Calculated properties

1. Gd3Ir7B2 (space group R-3m): DFT-r2SCAN volume 16 Å3/atom
2. Tl7Mn2F11 (space group C2/m): r2SCAN+U maximum magnetic moment on an individual atom 4.24 μ_B, net magnetization 0.00 T, lowest energy among non-FM spin configurations, referenced to FM -20 meV per magnetic atom
3. Sr2MnO3Cl (space group P4/nmm): PBE+U (remark: the magnetic order is undecided) net magnetization 0.6 μB/atom
4. ScHfSi (space group Pnma): DFT-PBE theoretical energy band gap 0.0 eV
5. FrCs2AgAt4 (space group I-4m2): r2SCAN+rVV10 heat of formation -1.2 eV atom⁻¹
6. ZrTiTe (space group P4/nmm): r2SCAN+rVV10 heat of formation -0.6 eV atom⁻¹
7. Mn2RuPt3Zn2 (space group P4/mmm): DFT-r2SCAN heat of formation -0.5 eV atom⁻¹
8. Cs3OCl (space group I4/mcm): DFT-PBEsol theoretical energy band gap 0.9 eV
9. thallium manganese chloride (TlMnCl3) (space group P4/mbm): r2SCAN+U maximum magnetic moment on an individual atom 4.46 μ_B, net magnetization 0.00 T, lowest energy among non-FM spin configurations, referenced to FM -37 meV per magnetic atom; vs measured: TlMnCl3 (phase not stated): ordered moment 4.7 μB (for Mn, 77 K)
10. iron oxyfluoride (FeOF) (space group Pca2_1): DFT-HSE06 theoretical energy band gap 4.0 eV
11. matlockite-type calcium fluorobromide: DFT-PBE volume 23 Å3/atom
12. Mn3Co4Sn (space group Im-3m): DFT-PBE heat of formation 0.0 eV atom⁻¹
13. NaCrO(SO4) (space group C2/c): DFT-r2SCAN volumetric mass density 3.50 g/cm^3, energy above the convex hull of competing phases 142 meV atom⁻¹, cohesive energy (E_coh) 4.57 eV atom⁻¹
14. CsBiCl6 (space group R-3m): DFT-HSE06 theoretical smallest valence-to-conduction band separation at the same k-point 1.26 eV
15. brownmillerite Sr2MnAlO5: r2SCAN+U maximum magnetic moment on an individual atom 3.28 μ_B, net magnetization 0.00 T, lowest energy among non-FM spin configurations, referenced to FM -8.9 meV per magnetic atom
16. LaAcMo2N6 (space group R3): DFT-r2SCAN volumetric mass density 7.91 g/cm^3, energy above the convex hull of competing phases -1 meV atom⁻¹, cohesive energy (E_coh) 5.83 eV atom⁻¹